Simulation summary

At the r2SCAN+U+rVV10 level, AsInMnO5 [P-1, No. 2] shows a total magnetic moment per atom of 0.00 Bohr magnetons per atom. According to DFT (r2SCAN), Mn4Ni2PdCu9 [P4/mmm] has a total magnetic moment per atom of 0.00 Bohr magnetons per atom. According to r2SCAN+rVV10, Al2O5Sn2 [I4/mmm, No. 139] has a total magnetic moment per atom of 0.00 Bohr magnetons per atom. At the r2SCAN+U level, CuLiO2 [C2/m, No. 12] shows a total magnetic moment per atom of 0.00 Bohr magnetons per atom. According to DFT (r2SCAN), Ca3Zn2O5 [P21/m] has a total magnetic moment per atom of 0.00 Bohr magnetons per atom. According to DFT (r2SCAN), NiIn4C2 [C2/m] has a total magnetic moment per atom of 0.00 Bohr magnetons per atom. According to DFT (r2SCAN), MnO4Ti [I41md, No. 109] has a total magnetic moment per atom of 0.00 Bohr magnetons per atom. At the r2SCAN+rVV10 level, MoSe4 [P1] shows a total magnetic moment per atom of 0.00 Bohr magnetons per atom. At the r2SCAN+rVV10 level, Co2MoNbS6 [P63/mmc, No. 194] shows a total magnetic moment per atom of 0.00 Bohr magnetons per atom. At the DFT (r2SCAN) level, CuGeIn2O6 [C2/c, No. 15] shows a total magnetic moment per atom of 0.00 Bohr magnetons per atom. At the r2SCAN+rVV10 level, MoSe [P63/m, No. 176] shows a total magnetic moment per atom of 0.00 Bohr magnetons per atom. At the r2SCAN+rVV10 level, Rh2Si2Se [P21/m] shows a total magnetic moment per atom of 0.00 Bohr magnetons per atom. According to r2SCAN+rVV10, AsO4W [P21, No. 4] has a total magnetic moment per atom of 0.00 Bohr magnetons per atom. According to HSE06+D3, Ti3Sb2S8 [R-3m] (remark: the magnetic order is undecided) has a total magnetic moment per atom of 0.15 Bohr magnetons per atom. At the r2SCAN+U level, CrCu5FeO13Sc5 [P3m1, No. 156] shows a total magnetic moment per atom of 0.12 Bohr magnetons per atom. At the DFT (r2SCAN) level, CaO5Ru2 [P21/c, No. 14] shows a total magnetic moment per atom of 0.19 Bohr magnetons per atom. According to r2SCAN+rVV10, GeHf2NiTe5 [P-3m1, No. 164] has a total magnetic moment per atom of 0.00 Bohr magnetons per atom. According to hybrid DFT (HSE06), Ba2O6VW [Fm-3m, No. 225] has a total magnetic moment per atom of 0.00 Bohr magnetons per atom. According to r2SCAN+rVV10, ClS3Sn2Y [Cm, No. 8] has a total magnetic moment per atom of 0.00 Bohr magnetons per atom. At the r2SCAN+rVV10 level, AuNSSi [I4/mmm, No. 139] shows a total magnetic moment per atom of 0.00 Bohr magnetons per atom. At the r2SCAN+rVV10 level, AlCO4 [P-1, No. 2] shows a total magnetic moment per atom of 0.03 Bohr magnetons per atom. According to DFT (r2SCAN), O5RhTiY [P4/nmm, No. 129] has a total magnetic moment per atom of 0.00 Bohr magnetons per atom. At the hybrid DFT (HSE06) level, SrNi6PtAl6O18 [R-3] shows a total magnetic moment per atom of 0.00 Bohr magnetons per atom. At the DFT (r2SCAN) level, Ga2MgO6Ti [Imma, No. 74] shows a total magnetic moment per atom of 0.00 Bohr magnetons per atom. According to r2SCAN+rVV10, O4SiSn2 [P2, No. 3] has a total magnetic moment per atom of 0.00 Bohr magnetons per atom. According to DFT (r2SCAN), BiMo2Nb4W [Pmmm, No. 47] has a total magnetic moment per atom of 0.00 Bohr magnetons per atom. At the r2SCAN+rVV10 level, Sr3As4O12Cl2 [P-3] shows a total magnetic moment per atom of 0.00 Bohr magnetons per atom. At the DFT (r2SCAN) level, SrW5Si3 [P4mm] shows a total magnetic moment per atom of 0.00 Bohr magnetons per atom. At the DFT (r2SCAN) level, NNbO3Zr [P21, No. 4] shows a total magnetic moment per atom of 0.00 Bohr magnetons per atom. According to DFT (r2SCAN), BaO21Sr6Ta4V2 [C2, No. 5] has a total magnetic moment per atom of 0.00 Bohr magnetons per atom. According to revTPSS, Co12PtRh3 [Imm2, No. 44] has a total magnetic moment per atom of 1.48 Bohr magnetons per atom. According to r2SCAN+U, FeMg2O3 [P21/m, No. 11] has a total magnetic moment per atom of 0.00 Bohr magnetons per atom.